GePb3SiC4Sn in P1 by r2SCAN meta-GGA => formation energy 0.87 eV/atom
BaSrCaB2O6 in Cm by mTASK => calculated bandgap 6.48 eV